Simulation summary

| compound | symmetry | system | method | remark | result |
|---|---|---|---|---|---|
| InGa5N6 | Cm | - | rSCAN | - | theoretical lowest direct bandgap 1.670 eV |
| C15 V₂Zr | - | - | DFT-PBE | - | Fermi-level density of states 2.089 states/eV per atom |
| indium aluminum cadmium oxide (InAlCdO₄) | R3m | - | r²SCAN+D3(BJ)-ATM | - | theoretical bandgap 1.58 eV |
| niobium phosphide (NbP) | I4₁md | -3% uniaxial strain along [110], other dimensions held | DFT-PBEsol | - | mean nearest-neighbour distance 2.463 angstrom; shortest bond length from P to its first coordination sphere 2.463 angstrom; longest center-to-vertex distance in the P coordination polyhedron 2.528 angstrom |
| HfSSe | - | isolated sheet | PET-OMat-S (machine-learned potential) | - | average in-plane Young's modulus of the sheet 67.33 N/m |
| Tm2Ni7AlAs3 | I-4m2 | - | DFT-PBE | - | average volume per atom 14.8 Å3/atom |
| CuAu-I ordered GaInAs₂ | - | - | DFT-r2SCAN | - | softest optical mode frequency at q = 0 (negative if unstable) 70.88 cm⁻¹ |
| Ge2Si | I-4m2 | +2% biaxial strain in the (110) plane | PBE0@PBE | - | theoretical bandgap 1.33 eV |
| Ru₂Mo₂CP₃ | P3m1 | +1.5% biaxial strain in the (0001) plane | DFT-r2SCAN | - | near-Fermi-level density of states (DOS, window half-width ≈ 0.2 eV) 0.579 states/eV per atom; total energy per atom referenced to zero strain 6.471 meV/atom; mean in-plane stress σ∥ (positive = tensile) 5.279 GPa |
| orthorhombic MgSiN₂ | - | +1% biaxial strain in the (010) plane | PET-OMat-S (machine-learned potential) | - | average volume per atom 11.0 Å3/atom |
| hafnium platinum silicide (Hf₄PtSi₃) | Pm | +3% biaxial strain in the (001) plane | PET-OMat-S (machine-learned potential) | - | total energy per atom referenced to zero strain 23.14 meV/atom; mean in-plane stress σ∥ (positive = tensile) 6.723 GPa |
| intermetallic Mg₃Y₂In₃ | P6̄m2 | - | PET-OMat-S (machine-learned potential) | - | average volume per atom 27.8 Å3/atom |
| CoNi3Si8 | C2/m | -1% biaxial strain in the (100) plane | CHGNet 0.3.0 (machine-learned potential) | - | total energy per atom referenced to zero strain 0.984 meV/atom; mean in-plane stress σ∥ (positive = tensile) -1.087 GPa |
| half-Heusler NiTiSi | - | - | MACE-MPA-0+D3(BJ) (machine-learned potential) | - | polycrystalline shear modulus in the Voigt-Reuss-Hill approximation 75.45 GPa; Hill-averaged Young's modulus 195.6 GPa; elastic constant C11 243.0 GPa; elastic constant C12 118.3 GPa; elastic constant C44 85.71 GPa; Poisson's ratio νH in the Hill approximation 0.296 |
| strontium ruthenium tin oxide (Sr₂RuSnO₆) | I4/m | +1% uniaxial strain along [001], other dimensions held | DFT-PBEsol | - | near-Fermi-level density of states (DOS, window half-width ≈ 0.2 eV) 0.501 states/eV per atom; spin polarisation of the electronic states near the Fermi level -99.66 %; largest on-site spin moment 1.061 μ_B; total energy per atom referenced to zero strain 1.258 meV/atom; σ (uniaxial, tension positive) 2.951 GPa |
| intermetallic LuIn₃ | Pm3̄m | - | LDA+U | doubtful | average vF 7.060 10⁵ m/s |